- SiTe2 in Ibam, at 6 GPa: optB86b-vdW density of states within about 0.2 eV of the Fermi energy 0.231 states/eV per atom
- SmIr2Ge2 in I4/mmm: PBEsol+SOC density of states within about 0.2 eV of the Fermi energy 1.868 states/eV per atom, largest atomic spin magnetic moment 5.348 Bohr magnetons, magnitude of the largest atomic orbital magnetic moment 1.742 Bohr magnetons
- rhombohedral Ti2InC in R3m, #160: LDA density of states within about 0.2 eV of the Fermi energy 0.317 states/eV per atom, average band velocity magnitude at E_F 4.329 10⁵ m/s
- MoGe in P213: LDA density of states within about 0.2 eV of the Fermi energy 0.723 states/eV per atom
- tetragonal YLa2MgN in P4/mmm, #123: r2SCAN-L density of states within about 0.2 eV of the Fermi energy 1.197 states/eV per atom
- orthorhombic VHfGe2 in Imm2, #44: HSE03 (remark: doubtful: it relaxed to a cell whose proportions differ from the given one's by over 8%) density of states within about 0.2 eV of the Fermi energy 0.632 states/eV per atom, average band velocity magnitude at E_F 2.666 10⁵ m/s
- tetragonal SrBa3 in I4/mmm, #139: LDA density of states within about 0.2 eV of the Fermi energy 1.579 states/eV per atom, average band velocity magnitude at E_F 2.725 10⁵ m/s
- tetragonal GaAuSr4 in P4/mmm, #123: HSE06 density of states within about 0.2 eV of the Fermi energy 0.624 states/eV per atom, Voigt–Reuss–Hill shear modulus 9.64 GPa, Young's modulus (Voigt–Reuss–Hill average) 25.00 GPa, second-order elastic constant C11 41.43 GPa, second-order elastic constant C12 14.70 GPa, second-order elastic constant C13 11.99 GPa